compound, space group, case, theory, remark, spin polarization near the Fermi level [%]
Ni₄CoFe (110), Pmm2, 4.0 Å thick, SOGGA, doubtful, -71.08